{"compound": "ordered PtS₀.₈Se₁.₂", "space_group": "P3m1", "method": "optB88-vdW", "enthalpy of formation [eV atom⁻¹]": -0.44}
{"compound": "CoNiCu₃Al₅", "space_group": "P4mm", "method": "PBEsol+DMFT", "max. long-lived d moment (PM state) [μ_B]": 0.315, "max. instantaneous d moment [μ_B]": 1.322, "quasiparticle mass renormalization": 1.363}
{"compound": "MgScGa", "space_group": "Pnma", "method": "PET-OMAD-S (machine-learned potential)", "atomic volume [Å³ per atom]": 19.6}
{"compound": "TaRuCoGa", "space_group": "F4̄3m", "method": "SevenNet-0 (machine-learned potential)", "polycrystalline longitudinal sound velocity [km s⁻¹]": 4.609, "speed of sound (shear waves, polycrystal) [km s⁻¹]": 1.606, "Debye temperature (elastic) [K]": 224.4}
{"compound": "epsilon-TaN", "space_group": "P6̄2m", "system": "Ta-site Zn (6-fold site), 1 in 18", "method": "r2SCAN", "substitution energy [eV]": 3.90}
{"compound": "GaAl₂N₃", "space_group": "P4/nmm", "system": "neutral N self-interstitial, 48-atom cell, from the pure elements", "method": "r2SCAN", "defect formation enthalpy ΔH_f [eV]": 4.72}
{"compound": "ordered BaSe₁.₅S₀.₅", "space_group": "P1", "system": "Se-site Bi (site 2 of 3), 1 in 18", "method": "PBEsol", "remark": "doubtful: the cells may differ in a second way, such as a distortion that only some of them made, so their differences needn't come from the stated change", "substitution energy [eV]": 1.29}
{"compound": "TaMoSe₃Te", "space_group": "Pmm2", "system": "neutral Te vacancy, 24-atom cell, from the pure elements", "method": "rVV10", "remark": "doubtful: the cells may differ in a second way, such as a distortion that only some of them made, so their differences needn't come from the stated change", "defect formation enthalpy ΔH_f [eV]": 2.06}
{"compound": "BaS₃", "space_group": "Aea2", "system": "(100) surface, 10.3 Å film", "method": "LDA", "EA [eV]": 3.46}
{"compound": "SnGe₃S₂Se₂", "space_group": "R3m", "system": "(112̄0) surface, 9.8 Å film", "method": "HSEsol", "IP [eV]": 4.82}
{"compound": "NiTa2O6", "space_group": "P42/mnm", "system": "(001) surface, 13.5 Å film", "method": "PBEsol", "IP [eV]": 6.19}
{"compound": "TaCo4Ga3", "space_group": "I4/mmm", "system": "(100) surface, 8.2 Å film", "method": "r2SCAN", "density of states within about 0.2 eV of the Fermi energy [states/eV per atom]": 0.453, "spin polarization near the Fermi level [%]": -12.47, "max. atomic spin moment m_s [μ_B]": 1.315}
{"compound": "Tl2PtCl6", "space_group": "Fm-3m", "system": "(111) surface, 22.4 Å film", "method": "r2SCAN+SOC", "EA [eV]": 5.17}
{"compound": "KHgSe", "space_group": "C2/m", "system": "(001) surface, 14.5 Å film", "method": "rSCAN", "remark": "doubtful: it includes the strain energy of another functional's geometry", "γ_surf [J m⁻²]": 0.16}
{"compound": "3R-CuAlO₂", "method": "HSEsol", "calculated max. energy gap near E_F [eV]": 3.559, "calculated E_LUMO − E_HOMO [eV]": 3.559}
{"compound": "In₄AsP₃S₄", "space_group": "Cm", "method": "PBEsol", "mean interatomic distance between arsenic and its 3 nearest neighbouring atoms [angstrom]": 2.550, "mean interatomic distance between phosphorus and its 3 nearest neighbouring atoms [angstrom]": 2.422}